Computed values

At the r²SCAN level, AlTi$_{2}$N (P6$_{3}$/mmc) (Mn+1AXn (MAX) phase, pulled along [2$\bar{1}$$\bar{1}$0], remaining stress components fully relaxed) (remark: not checked against measurements; approximate; only a few wavevectors were tested) shows a true stress at the first instability (by a soft phonon) of 31.4 GPa and an engineering tensile strain at the first instability of 18.6 %.
At the r²SCAN level, RuSi (Pm-3m) (under a constant hydrostatic pressure of 8 GPa, in tension along [100], other stresses relaxed, stress and strain counted from the hydrostatic state) (remark: not checked against measurements; approximate; only a few wavevectors were tested) shows a true stress at the first instability (by a soft phonon) of 30.8 GPa and an engineering tensile strain at the first instability of 8.9 %.
According to r²SCAN, CdTe (F$\bar{4}$3m) (sheared along [$\bar{1}$$\bar{1}$2] on (111), cell otherwise free to relax) (remark: not checked against measurements; approximate; only a few wavevectors were tested) has a true stress at the first instability (an elastic one) of 3.51 GPa and an engineering shear strain at the first instability of 26.2 %.